Relaxed structures from a DFT study of Mg on Zn's site at the Zn core of the 30° Shockley partial in ZnS (F-43m)

They can include metastable forms and reference structures, such as a clean host or a free molecule. Learned potentials proposed many of the starting structures, and made any amorphous part.

The defect in the dipole's cell (MgS288Zn287, charge +2), relaxed in r2SCAN:
576
Lattice="20.4859 -18.6917 0.9476 19.2474 18.6917 -1.1336 0 0 15.2456" pbc="T T T"
Zn 12.673 9.672 -0.462
Zn 25.893 9.753 -0.528
S 12.702 12.022 -0.454
S 25.889 12.069 -0.489
S 21.547 5.83 -0.366
Zn 17.104 6.575 -0.367
Zn 23.727 6.632 -0.425
S 17.096 8.914 -0.402
S 23.707 8.953 -0.444
Zn 19.297 9.704 -0.397
S 19.315 12.04 -0.379
Zn 14.918 12.794 -0.387
Zn 21.514 12.838 -0.407
Zn 21.61 3.505 -0.281
S 21.561 15.172 -0.344
Zn 17.198 15.934 -0.297
S 24.02 -0.4 -0.074
Zn 19.617 0.386 -0.09
Zn 26.151 0.442 -0.108
Zn 13.015 0.358 0.032
S 22 -3.503 0.099
Zn 17.572 -2.736 0.106
Zn 24.191 -2.737 0.117
S 15.393 -3.527 0.193
S 28.757 -3.435 0.204
Zn 15.45 -5.852 0.263
Zn 28.741 -5.822 0.296
S 13.265 -6.654 0.376
Zn 11.028 -2.832 0.471
Zn 8.842 -5.87 0.553
S 8.831 -3.555 0.629
S 35.469 -3.551 0.642
Zn 31.005 -2.779 0.561
Zn 4.511 -2.712 0.734
S 11.023 -0.555 0.77
S 4.619 -0.376 0.83
S 31.188 -0.398 0.82
S 37.79 -0.416 0.76
Zn 8.946 0.415 0.818
Zn 35.62 0.38 0.809
Zn 2.439 0.41 0.899
S 35.755 2.709 0.988
S 9.291 2.714 1.149
Zn 4.826 3.527 1.069
Zn 31.47 3.608 1.123
S 31.444 5.903 1.188
Zn 7.109 6.618 1.219
Zn 29.26 0.631 1.32
S 29.254 2.876 1.35
Zn 11.557 3.395 1.43
S 11.554 5.761 1.398
Zn 27.013 6.685 1.359
S 13.778 8.895 1.45
S 27.004 8.99 1.369
Zn 24.799 12.855 1.427
S 18.236 5.819 1.545
S 24.845 5.856 1.479
Zn 13.766 6.545 1.488
Zn 20.428 6.605 1.537
S 20.408 8.935 1.508
Zn 15.986 9.678 1.502
Zn 22.6 9.73 1.467
S 16.015 12.022 1.518
S 22.607 12.058 1.492
Zn 18.222 12.812 1.533
S 16.115 2.7 1.599
S 22.727 2.717 1.635
Zn 18.305 3.489 1.629
Zn 24.88 3.541 1.556
S 18.28 15.151 1.601
Zn 20.485 15.959 1.575
S 20.722 -0.4 1.837
S 27.326 -0.381 1.823
Zn 16.374 0.382 1.839
Zn 22.889 0.395 1.814
S 14.23 -0.431 1.913
S 23.092 -15.948 2.014
S 18.682 -3.509 2.022
S 25.358 -3.484 2.033
Zn 20.869 -2.731 1.992
Zn 18.714 -15.177 2.06
S 18.767 -12.847 2.131
S 25.375 -12.827 2.099
Zn 20.972 -12.055 2.097
S 20.99 -9.719 2.122
Zn 23.194 -8.942 2.12
S 23.188 -6.6 2.089
Zn 18.748 -5.84 2.101
Zn 25.392 -5.837 2.12
Zn 14.298 -2.755 2.108
Zn 27.569 -2.749 2.075
Zn 14.41 -12.039 2.22
S 27.621 -9.722 2.175
Zn 16.586 -8.945 2.178
S 16.554 -6.619 2.17
S 29.852 -6.605 2.22
S 14.387 -9.725 2.265
Zn 29.837 -8.973 2.27
Zn 12.169 -5.942 2.307
S 12.164 -3.646 2.314
Zn 9.962 -8.953 2.395
S 9.95 -6.643 2.442
Zn 32.08 -5.887 2.386
S 32.123 -3.526 2.462
Zn 34.363 -2.774 2.539
Zn 7.77 -2.718 2.547
S 5.576 -3.511 2.629
S 7.813 -0.386 2.679
S 34.492 -0.426 2.701
Zn 32.361 0.426 2.747
Zn 38.9 0.389 2.672
S 1.349 -0.393 2.806
Zn 5.667 0.428 2.764
Zn 34.701 3.52 2.902
S 32.486 2.736 3.007
S 5.923 2.753 2.98
Zn 8.167 3.493 3.047
S 8.213 5.836 3.133
Zn 30.345 6.675 3.109
S 10.456 8.923 3.242
Zn 28.116 3.638 3.268
S 28.138 5.926 3.252
Zn 10.442 6.562 3.286
Zn 12.672 9.677 3.345
Zn 25.893 9.755 3.285
S 12.698 12.031 3.347
S 25.89 12.071 3.322
S 12.76 2.667 3.381
S 14.907 5.798 3.405
S 21.546 5.831 3.447
Zn 17.11 6.579 3.445
Zn 23.726 6.633 3.387
S 17.1 8.915 3.411
S 23.707 8.955 3.368
Zn 19.3 9.704 3.415
S 19.318 12.039 3.434
Zn 14.916 12.795 3.421
Zn 21.516 12.837 3.406
S 26.003 2.746 3.465
Zn 14.963 3.463 3.479
Zn 21.607 3.506 3.532
S 21.563 15.171 3.471
Zn 17.188 15.933 3.508
S 19.431 2.711 3.551
S 24.021 -0.401 3.732
Zn 19.612 0.387 3.735
Zn 26.151 0.441 3.7
S 11.01 -0.566 3.822
S 17.44 -0.404 3.776
Zn 13.094 0.374 3.77
Zn 22 -15.168 3.926
S 22.005 -3.502 3.904
Zn 17.572 -2.732 3.925
Zn 24.2 -2.739 3.92
S 19.791 -15.968 3.957
S 22.065 -12.832 3.998
Zn 17.684 -12.059 4.043
Zn 24.276 -12.052 4.007
S 24.304 -9.709 4.027
Zn 19.885 -8.947 4.028
S 19.864 -6.614 4.005
S 26.526 -6.585 4.037
Zn 22.062 -5.841 3.989
S 15.393 -3.523 4.024
S 28.752 -3.441 4.02
S 15.48 -12.851 4.112
S 17.684 -9.73 4.075
Zn 26.515 -8.941 4.073
Zn 15.448 -5.849 4.083
Zn 28.739 -5.825 4.109
Zn 13.287 -8.966 4.188
S 13.264 -6.652 4.221
Zn 11.037 -2.831 4.191
S 11.076 -9.71 4.289
Zn 8.843 -5.866 4.358
S 35.454 -3.55 4.44
S 8.839 -3.549 4.424
Zn 30.991 -2.777 4.351
Zn 4.513 -2.716 4.551
S 31.182 -0.401 4.628
S 37.786 -0.416 4.567
Zn 9.032 0.396 4.556
Zn 35.615 0.379 4.617
S 4.612 -0.38 4.673
Zn 2.435 0.41 4.728
S 35.752 2.709 4.798
Zn 4.822 3.527 4.888
Zn 31.469 3.598 4.929
S 9.313 2.697 4.954
S 31.444 5.894 4.997
Zn 7.106 6.622 5.032
Zn 29.254 0.627 5.129
S 29.253 2.872 5.161
Zn 11.569 3.396 5.234
S 11.557 5.76 5.209
Zn 27.016 6.685 5.168
S 27.009 8.992 5.18
Zn 24.805 12.861 5.239
S 24.848 5.858 5.289
Zn 13.769 6.545 5.298
S 13.778 8.894 5.256
S 20.408 8.934 5.321
Zn 15.986 9.678 5.312
Zn 22.6 9.732 5.28
S 16.013 12.022 5.325
S 22.611 12.061 5.304
Zn 18.22 12.811 5.343
S 16.103 2.697 5.414
S 22.73 2.718 5.445
Zn 18.298 3.482 5.443
Zn 24.882 3.543 5.366
S 18.233 5.813 5.359
Zn 20.425 6.603 5.35
S 18.274 15.15 5.405
Zn 20.479 15.956 5.384
S 20.734 -0.403 5.645
S 27.32 -0.384 5.634
Zn 22.897 0.396 5.622
S 14.116 -0.415 5.744
Zn 16.3 0.375 5.66
S 23.09 -15.948 5.829
S 18.689 -3.514 5.831
S 25.353 -3.486 5.843
Zn 20.873 -2.734 5.798
Zn 18.712 -15.178 5.869
S 18.765 -12.847 5.942
S 25.374 -12.826 5.914
Zn 20.97 -12.056 5.907
S 20.987 -9.72 5.933
Zn 23.192 -8.943 5.93
S 23.185 -6.6 5.901
Zn 18.752 -5.845 5.911
Zn 25.389 -5.839 5.932
Zn 27.563 -2.752 5.887
Zn 14.275 -2.742 5.919
Zn 14.411 -12.052 6.03
S 27.62 -9.72 5.987
Zn 16.59 -8.951 5.988
S 16.561 -6.626 5.979
S 29.852 -6.607 6.033
S 14.394 -9.741 6.076
Zn 29.837 -8.974 6.082
Zn 12.145 -5.86 6.122
S 12.098 -3.534 6.131
Zn 9.966 -8.941 6.205
Zn 32.08 -5.887 6.193
S 32.121 -3.526 6.247
S 9.947 -6.627 6.253
Zn 34.361 -2.775 6.345
S 5.596 -3.503 6.441
Zn 7.801 -2.727 6.358
S 7.939 -0.389 6.468
S 34.491 -0.427 6.512
Zn 38.887 0.39 6.482
S 1.332 -0.397 6.619
Zn 5.751 0.412 6.564
Zn 32.359 0.423 6.556
Zn 34.7 3.518 6.715
S 5.939 2.743 6.787
S 32.484 2.734 6.818
Zn 8.177 3.491 6.848
S 8.215 5.834 6.939
Zn 30.344 6.674 6.916
Zn 28.115 3.636 7.079
S 28.137 5.924 7.062
Zn 10.444 6.56 7.096
S 10.456 8.92 7.052
Zn 25.893 9.753 7.094
S 12.701 12.02 7.147
S 25.888 12.069 7.134
S 12.736 2.65 7.199
S 14.899 5.79 7.218
Zn 23.726 6.632 7.198
S 17.096 8.913 7.222
S 23.707 8.953 7.179
Zn 12.673 9.671 7.153
Zn 19.297 9.704 7.227
S 19.315 12.039 7.245
Zn 14.916 12.794 7.23
Zn 21.514 12.838 7.216
S 26.002 2.746 7.276
Zn 14.947 3.45 7.296
Zn 21.609 3.504 7.342
S 21.547 5.83 7.257
Zn 17.104 6.575 7.257
S 21.561 15.172 7.28
Zn 17.194 15.933 7.317
S 19.433 2.709 7.361
S 24.016 -0.401 7.545
Zn 19.616 0.385 7.533
Zn 26.147 0.441 7.511
S 17.446 -0.409 7.558
Zn 21.996 -15.167 7.738
S 21.995 -3.505 7.715
Zn 17.571 -2.737 7.728
Zn 24.185 -2.739 7.723
Zn 13.015 0.358 7.655
S 19.787 -15.968 7.768
S 22.063 -12.832 7.809
Zn 24.273 -12.05 7.819
S 24.302 -9.708 7.838
Zn 19.882 -8.949 7.841
S 19.86 -6.615 7.819
S 26.524 -6.587 7.848
Zn 22.057 -5.843 7.8
S 15.392 -3.528 7.815
S 28.748 -3.442 7.829
S 15.478 -12.852 7.927
Zn 17.682 -12.06 7.856
S 17.682 -9.732 7.89
Zn 26.514 -8.943 7.886
Zn 15.449 -5.853 7.886
Zn 28.738 -5.827 7.921
Zn 13.286 -8.969 7.984
S 13.265 -6.656 7.998
S 11.075 -9.711 8.096
Zn 11.028 -2.833 8.095
Zn 30.995 -2.785 8.143
Zn 8.842 -5.87 8.177
S 35.463 -3.551 8.241
S 8.832 -3.555 8.253
Zn 4.511 -2.713 8.358
S 11.023 -0.555 8.393
S 31.182 -0.404 8.442
S 37.786 -0.417 8.381
Zn 8.946 0.414 8.441
Zn 35.615 0.377 8.43
S 4.619 -0.376 8.453
Zn 2.438 0.409 8.522
S 35.752 2.707 8.609
Zn 4.826 3.524 8.692
Zn 31.467 3.605 8.736
S 9.291 2.714 8.772
S 31.443 5.901 8.807
Zn 7.109 6.614 8.841
Zn 29.252 0.624 8.937
S 29.253 2.87 8.973
S 11.553 5.761 9.022
Zn 27.013 6.683 8.977
S 27.004 8.988 8.99
Zn 11.557 3.395 9.053
S 24.846 5.855 9.101
Zn 13.765 6.548 9.11
S 13.775 8.899 9.07
S 20.408 8.935 9.132
Zn 15.984 9.681 9.124
Zn 22.6 9.73 9.09
S 16.01 12.025 9.138
S 22.606 12.058 9.115
Zn 24.799 12.855 9.05
S 16.115 2.701 9.222
Zn 24.88 3.54 9.177
S 18.235 5.819 9.169
Zn 20.428 6.605 9.161
Zn 18.218 12.813 9.154
S 18.273 15.153 9.219
Zn 20.481 15.958 9.196
S 22.728 2.715 9.257
Zn 18.305 3.489 9.252
S 27.316 -0.385 9.441
Zn 22.889 0.393 9.436
S 14.23 -0.431 9.536
S 20.721 -0.402 9.459
Zn 16.374 0.382 9.462
S 23.091 -15.949 9.637
S 18.681 -3.51 9.644
S 25.326 -3.492 9.646
Zn 20.868 -2.733 9.612
Zn 18.712 -15.179 9.681
S 25.374 -12.829 9.721
Zn 20.969 -12.058 9.719
S 20.986 -9.723 9.744
Zn 23.189 -8.947 9.742
S 23.179 -6.605 9.711
Zn 18.747 -5.841 9.723
Zn 25.381 -5.845 9.74
Zn 14.299 -2.756 9.731
Zn 27.526 -2.758 9.678
S 18.764 -12.849 9.753
Zn 14.409 -12.041 9.841
S 27.619 -9.727 9.798
Zn 16.585 -8.946 9.8
S 16.553 -6.62 9.792
S 29.85 -6.613 9.843
S 14.386 -9.727 9.887
Zn 29.836 -8.978 9.892
Zn 12.169 -5.942 9.93
S 12.164 -3.646 9.937
Zn 9.962 -8.954 10.017
Zn 32.085 -5.904 9.992
S 32.147 -3.553 10.013
S 9.95 -6.643 10.065
Zn 34.371 -2.78 10.145
Zn 7.77 -2.718 10.171
S 5.576 -3.511 10.252
S 7.813 -0.386 10.301
S 34.489 -0.428 10.324
Zn 38.897 0.388 10.293
S 1.347 -0.394 10.428
Zn 5.667 0.427 10.388
Zn 32.367 0.445 10.359
Zn 34.705 3.525 10.523
S 5.923 2.752 10.603
S 32.488 2.751 10.625
Zn 8.167 3.492 10.67
Zn 30.346 6.675 10.73
S 8.212 5.835 10.757
Zn 28.112 3.643 10.887
S 28.137 5.93 10.872
Zn 10.442 6.562 10.909
S 10.455 8.922 10.865
Zn 25.894 9.754 10.907
S 25.89 12.071 10.944
S 12.76 2.668 11.004
S 14.905 5.801 11.028
Zn 23.727 6.632 11.01
S 17.097 8.918 11.033
S 23.708 8.954 10.991
Zn 12.671 9.679 10.968
Zn 19.298 9.706 11.038
S 12.694 12.033 10.97
Zn 14.912 12.799 11.043
Zn 21.513 12.838 11.029
S 26.003 2.746 11.087
Zn 14.963 3.465 11.102
S 21.547 5.83 11.069
Zn 17.109 6.581 11.068
S 19.314 12.041 11.057
S 21.559 15.171 11.093
Zn 17.186 15.934 11.13
S 19.432 2.71 11.174
Zn 21.609 3.504 11.155
Zn 26.149 0.44 11.321
S 11.011 -0.566 11.445
S 17.441 -0.405 11.399
S 24.02 -0.402 11.356
Zn 13.094 0.375 11.393
Zn 19.614 0.386 11.358
Zn 21.998 -15.171 11.548
S 21.998 -3.505 11.527
Zn 17.574 -2.733 11.549
Zn 24.191 -2.74 11.543
S 19.789 -15.969 11.579
S 22.062 -12.835 11.62
Zn 24.273 -12.058 11.629
S 24.297 -9.716 11.65
S 19.861 -6.615 11.628
Zn 22.058 -5.843 11.612
S 15.394 -3.522 11.647
S 28.662 -3.47 11.622
S 15.48 -12.847 11.734
Zn 17.684 -12.057 11.666
S 17.683 -9.73 11.698
Zn 26.507 -8.954 11.695
Zn 19.883 -8.948 11.651
S 26.507 -6.601 11.658
Zn 15.448 -5.849 11.705
Zn 28.716 -5.846 11.726
Zn 13.287 -8.965 11.811
S 13.265 -6.652 11.844
Zn 11.038 -2.831 11.814
S 11.077 -9.71 11.911
Zn 8.843 -5.866 11.981
S 8.839 -3.549 12.047
Mg 30.977 -2.769 11.981
S 35.451 -3.546 12.061
Zn 4.51 -2.716 12.174
S 37.786 -0.416 12.189
Zn 9.032 0.396 12.179
Zn 35.616 0.38 12.239
S 4.611 -0.38 12.295
S 31.192 -0.325 12.269
Zn 2.434 0.41 12.35
S 35.751 2.711 12.42
Zn 4.822 3.527 12.512
S 9.313 2.697 12.577
Zn 31.471 3.604 12.552
S 31.446 5.901 12.62
Zn 7.107 6.622 12.655
Zn 29.242 0.659 12.765
S 29.248 2.899 12.788
S 11.557 5.761 12.832
Zn 27.017 6.687 12.79
S 27.009 8.994 12.802
Zn 11.569 3.397 12.858
S 24.849 5.857 12.912
Zn 13.768 6.548 12.922
S 13.776 8.899 12.882
S 20.408 8.934 12.942
Zn 15.984 9.681 12.936
Zn 22.6 9.732 12.902
S 16.009 12.025 12.949
S 22.61 12.061 12.926
Zn 24.805 12.86 12.861
S 16.103 2.697 13.036
Zn 24.883 3.543 12.989
S 18.233 5.814 12.981
Zn 20.426 6.604 12.972
Zn 18.217 12.813 12.966
S 18.27 15.152 13.03
Zn 20.476 15.956 13.007
S 22.731 2.717 13.068
Zn 18.298 3.482 13.065
Zn 22.899 0.395 13.248
S 20.736 -0.403 13.269
S 27.321 -0.381 13.257
Zn 16.301 0.375 13.282
Zn 20.876 -2.734 13.425
S 14.117 -0.415 13.366
S 23.089 -15.948 13.452
Zn 18.712 -15.178 13.492
S 25.373 -12.827 13.537
Zn 20.97 -12.056 13.53
S 23.181 -6.602 13.524
Zn 18.753 -5.844 13.535
S 18.691 -3.513 13.456
S 25.336 -3.488 13.473
Zn 27.539 -2.754 13.514
Zn 14.275 -2.741 13.542
S 18.765 -12.846 13.564
S 20.986 -9.721 13.556
S 27.62 -9.72 13.61
Zn 16.591 -8.949 13.611
Zn 23.19 -8.945 13.553
S 16.561 -6.625 13.603
Zn 25.384 -5.842 13.556
Zn 14.413 -12.049 13.653
S 14.395 -9.738 13.699
Zn 29.837 -8.971 13.704
S 29.853 -6.603 13.652
Zn 12.145 -5.86 13.745
Zn 9.967 -8.941 13.828
Zn 32.09 -5.896 13.832
S 12.099 -3.534 13.753
S 9.948 -6.627 13.876
S 32.166 -3.543 13.947
Zn 34.387 -2.775 13.989
Zn 7.801 -2.727 13.98
S 5.595 -3.503 14.063
S 7.939 -0.389 14.091
S 34.498 -0.423 14.139
Zn 38.888 0.391 14.105
S 1.332 -0.396 14.242
Zn 5.751 0.412 14.187
Zn 32.375 0.448 14.198
Zn 34.707 3.525 14.339
S 5.939 2.743 14.41
S 32.489 2.753 14.446
Zn 8.177 3.492 14.471
Zn 30.346 6.676 14.54
S 8.215 5.835 14.563
Zn 28.111 3.649 14.709
S 28.137 5.934 14.688
Zn 10.444 6.563 14.719
S 10.456 8.923 14.676
S 12.737 2.65 14.822
S 14.899 5.79 14.84
S 26.003 2.748 14.901
Zn 14.947 3.45 14.918
S 19.434 2.71 14.983
S 17.447 -0.409 15.18
S 19.787 -15.967 15.391
Zn 21.996 -15.166 15.361
S 22.064 -12.831 15.432
Zn 24.274 -12.049 15.441
S 19.863 -6.613 15.443
Zn 22.06 -5.841 15.426
Zn 17.686 -12.057 15.479
S 17.684 -9.729 15.513
S 24.304 -9.706 15.461
Zn 19.885 -8.947 15.465
Zn 26.515 -8.94 15.508
S 26.527 -6.583 15.47
S 15.482 -12.846 15.55
Zn 13.288 -8.967 15.607
S 11.077 -9.709 15.72
